Calculated properties

[LDA against the same structure] YPd2In (#225), compare: structure: LDA energy relative to the lower-energy structure reported for its trial = 7 meV/atom
[LDA against the same structure] NiAs-type titanium monosulfide, compare: structure: LDA energy relative to the lower-energy structure reported for its trial = 45 meV/atom
[LDA against the same structure] alpha-lanthanum metaborate, compare: structure: LDA energy relative to the lower-energy structure reported for its trial = 51 meV/atom